According to r²SCAN with half a core hole, an O atom (neighbours In at 2.03 Å (which has 4 O), In at 2.04 Å (4 O), In at 2.12 Å (6 O); 1.82 Å from the defect) at an O vacancy (charge +2; the missing O was bonded to 3 In and 1 Ga; nearest metals In at 2.3 Å, Ga at 2.4 Å, In at 2.5 Å, In at 3.2 Å and Ga at 3.5 Å) in amorphous In-Ga oxide (In:Ga = 2:1) (1 eV broadening, energy scale calibrated to ZnO's measured peak) (remark: such values missed their lab check; a learned potential made the glass) has an onset of the O K-edge absorption (where the cross-section reaches 0.25 Mb) of 531.53 eV, a centroid of the O K-edge absorption (over 528 to 548 eV) of 538.46 eV, a peak energy of the O K-edge absorption (1st of 4 peaks) of 533.5 eV, a peak energy of the O K-edge absorption (2nd of 4 peaks) of 537.4 eV, a peak energy of the O K-edge absorption (3rd of 4 peaks) of 543.1 eV and a peak energy of the O K-edge absorption (4th of 4 peaks) of 545.2 eV.